Calculated properties

Within a tunnelling model on r²SCAN (VASP, relaxed, spin orbit: False), a-Ti0.50Si0.50/Si (contact sample 3, dopant: In_Si, plane 3, site 1, NN: 4 Si) is found to have a log10 of the specific contact resistance in Ω cm² of -8.86.

interstitial S in the amorphous film of an a-Ti0.50Si0.50/Si contact (site 1, 2 Ti and 3 Si neighbors, sample 23) was studied in a tunnelling model on r²SCAN (VASP, relaxed), where its log10 of the specific contact resistance in Ω cm² equals -9.21.

a-Ni0.50Si0.50/Si (contact sample 1, dopant: C_Si, plane 3, site 1, NN: 4 Si) was studied in a tunnelling model on r²SCAN (VASP, relaxed), where its log10 of the specific contact resistance in Ω cm² equals -9.05.

Within a tunnelling model on HSE06 (VASP, unrelaxed), interstitial P in the amorphous film of an a-Zr0.50Si0.50/Si contact (site 2, 3 Zr and 3 Si neighbors, sample 2) is found to have a log10 of the specific contact resistance in Ω cm² of -8.86.

Within a tunnelling model on r²SCAN (VASP, relaxed), the Ge-site P impurity in the a-Ti0.33(Si,Ge)0.67 contact layer on Si0.5Ge0.5 (sample 3, site 5, coordination shell: 3 Ti, 2 Si) is found to have a log10 of the specific contact resistance in Ω cm² of -9.13.

Within a tunnelling model on HSE06+SOC, interstitial Se in the amorphous film of an a-Hf0.50Si0.50/Si contact (site 3, 2 Hf and 5 Si neighbors, sample 4) is found to have a log10 of the specific contact resistance in Ω cm² of -9.26.

Se_Si at the a-Ti0.50Si0.50/Si interface (wide sample 4, layer 1, site 3, nearest neighbors: 3 Ti, 3 Si) was studied in a tunnelling model on HSE06+SOC, where its log10 of the specific contact resistance in Ω cm² equals -9.27.

Within a tunnelling model on r²SCAN (VASP, relaxed), the aluminum interstitial at site 1 (1 Ti, 2 Ge and 1 Si neighbours) in an amorphous Ti0.50(Si,Ge)0.50 contact layer on Si0.5Ge0.5 (sample 11) is found to have a log10 of the specific contact resistance in Ω cm² of -9.07.

Within a tunnelling model on r²SCAN (our DFT code, on VASP's structure), B-doped a-Ti0.50Si0.50/Si contact sample 10 (dopant on Si site 1, layer 1, coordination: 1 Ti + 4 Si) is found to have a log10 of the specific contact resistance in Ω cm² of -8.79.

Ga in a void of the film (site 2, with 2 Ti and 5 Si as neighbours) at a contact of amorphous Ti0.50Si0.50 on Si, sample 25 was studied in a tunnelling model on r²SCAN (VASP, relaxed), where its log10 of the specific contact resistance in Ω cm² equals -8.71.

Within a tunnelling model on HSE06+SOC, the Al-on-Si defect in atomic layer 5 (site 3, next to 4 Si atoms) of the Si/amorphous Ti0.50Si0.50 junction, wide sample 3 is found to have a log10 of the specific contact resistance in Ω cm² of -8.77.

Sn for Si in plane 2 (site 1, with 3 Ge and 1 Si as neighbours) at a contact of amorphous Ti0.50(Si,Ge)0.50 on Si0.5Ge0.5, wide sample 1 was studied in a tunnelling model on r²SCAN (VASP, relaxed, force limit: 0.01), where its log10 of the specific contact resistance in Ω cm² equals -8.85.

Sb substituting for Ge in the amorphous Ti0.50(Si,Ge)0.50 contact film on Si0.5Ge0.5 (site 20 with 7 Ti, 1 Ge and 1 Si neighbors, wide sample 6) was studied in a tunnelling model on HSE06+SOC, where its log10 of the specific contact resistance in Ω cm² equals -8.56.

the P-on-Si defect in atomic layer 3 (site 1, next to 4 Si atoms) of the Si/amorphous Ti0.50Si0.50 junction, wide sample 1 was studied in a tunnelling model on HSE06 (VASP, unrelaxed), where its log10 of the specific contact resistance in Ω cm² equals -9.41.

substitutional As on Si site 1 (1 Ge and 3 Si neighbors) in layer 2 of the a-Ti0.62(Si,Ge)0.38/Si0.5Ge0.5 interface (sample 3) was studied in a tunnelling model on r²SCAN (VASP, relaxed), where its log10 of the specific contact resistance in Ω cm² equals -9.17.

Within a tunnelling model on HSE06+SOC, S for Ge in plane 5 (site 8, with 1 Ge and 3 Si as neighbours) at a contact of amorphous Ti0.50(Si,Ge)0.50 on Si0.5Ge0.5, wide sample 3 is found to have a log10 of the specific contact resistance in Ω cm² of -9.29.